DFT results

1. a-Hf2Pr2O7 deposited on GaN: r2SCAN (remark: a learned potential made the glass) ρ (insulator) 7.50 g cm⁻³, optical dielectric constant of the insulator 4.02
2. a-NbO1.52N0.65 deposited on 4H-SiC: r2SCAN (remark: a learned potential made the glass) ρ (insulator) 4.02 g cm⁻³, optical dielectric constant of the insulator 5.09
3. amorphous P0.8In0.2O2.3 on GaN: r2SCAN (remark: a learned potential made the glass) ρ (insulator) 2.60 g cm⁻³, optical dielectric constant of the insulator 2.17
4. a-B0.5Hf0.5O1.27N0.32 deposited on GaN: r2SCAN (remark: a learned potential made the glass) ρ (insulator) 5.99 g cm⁻³, optical dielectric constant of the insulator 3.56
5. a-P0.8La0.2O2.3 deposited on 4H-SiC: r2SCAN (remark: a learned potential made the glass) ρ (insulator) 2.72 g cm⁻³, optical dielectric constant of the insulator 2.27
6. a-Mg0.9Zr0.1O1.1 deposited on GaN: r2SCAN (remark: a learned potential made the glass) ρ (insulator) 3.23 g cm⁻³, optical dielectric constant of the insulator 3.06
7. a-Hf0.8Al0.2O1.9 deposited on GaN: r2SCAN (remark: a learned potential made the glass) ρ (insulator) 7.82 g cm⁻³, optical dielectric constant of the insulator 3.78
8. amorphous Ti0.7La0.3O1.85 on GaN: r2SCAN (remark: a learned potential made the glass) ρ (insulator) 4.50 g cm⁻³, optical dielectric constant of the insulator 4.58